Computed values

r2SCAN+rVV10 predicts that F5 K2 Sb1 (Cmcm) has a static dielectric constant of 6.9.